Simulation summary

* H$_4$PdO$_2$I$_2$ (Pmna, orthorhombic), pressure: 2.5 GPa: GW (G₀W₀@r2SCAN) computed direct gap E$_g$,dir 1.733 eV, median energy of optical transitions 4.337 eV
* C$_5$H$_{13}$Cl$_3$N$_2$Cd (P2$_1$, monoclinic): r2SCAN+D3(BJ) computed direct gap E$_g$,dir 5.007 eV
* PbAg$_2$SiO$_4$ (I$\bar{4}$, tetragonal): GW (G₀W₀@PBEsol) computed direct gap E$_g$,dir 2.410 eV
* C2N4O4Se3 (C2/c): optPBE-vdW computed direct gap E$_g$,dir 1.155 eV
* LiAlPb2O6 (R3): DFT-HSE06 computed direct gap E$_g$,dir 2.078 eV
* Al$_3$Ga$_2$PAs$_4$ (Imm2, orthorhombic), cell parameters taken from In$_2$Al$_3$PAs$_4$: DFT-r2SCAN computed direct gap E$_g$,dir 1.276 eV
* Ti$_2$ZrBa$_3$O$_9$ (Amm2, orthorhombic), biaxially strained by -1% in the (001) plane: evGW0@r2SCAN computed direct gap E$_g$,dir 4.003 eV
* Hf$_2$SiGeO$_8$ (I$\bar{4}$m2, tetragonal): DFT (LDA) computed direct gap E$_g$,dir 4.851 eV
* chalcopyrite AlCuS$_2$, biaxially strained by +2% in the (110) plane: DD-PBE0 computed direct gap E$_g$,dir 2.879 eV, median energy of optical transitions 7.568 eV [lab value: unstrained AlCuS2 (chalcopyrite, I-42d): band gap 3.5 eV (direct)]
* NaBrF$_6$ (R$\bar{3}$m, rhombohedral): DFT-HSE06 computed direct gap E$_g$,dir 5.019 eV
* SnGeSSe$_3$ (P3m1, trigonal), biaxially strained by +1.6% in the (0001) plane: HSE06+D3 computed direct gap E$_g$,dir 1.138 eV, energy difference ΔE with respect to the unstrained lattice 5.410 meV atom⁻¹, mean biaxial stress (tension positive) 2.213 GPa
* SnGe$_4$Se$_3$Te$_2$ (I4mm, tetragonal), biaxially strained by +2% in the (110) plane: HSEsol computed direct gap E$_g$,dir 0.721 eV